Simulation summary

We ran RPA+rSE@PBEsol//r2SCAN+rVV10 on trimethylsiloxy-functionalized α-cristobalite SiO$_2$(101) (2.4 OSiMe3 and 2.4 OH per nm²) with adsorbed SiCl$_4$ (molecular adsorbate, areal density 0.61 nm⁻²) (remark: not checked against measurements; distant slab atoms move, so it may depend on the cell's size; one of several forms of this termination) and found that its adsorption energy (negative if bound) is -0.39 eV.